Calculated properties

Within r2SCAN, H8Si9C4O15F6 (P1) (remark: no self-trapped carrier was found) is found to have an energy gain upon hole self-trapping of 0.00 eV.

Within r2SCAN, tetragonal HfFe2Si2 (No. 139) is found to have a formation enthalpy of -0.50 eV/atom.

Pb8Bi9Te9 (C2/m) was studied in r2SCAN+rVV10, where its volume per atom equals 34.4 Å3/atom.

Within r2SCAN, tetragonal LiCa3ErO5 (No. 82) is found to have a volume per atom of 13.1 Å3/atom.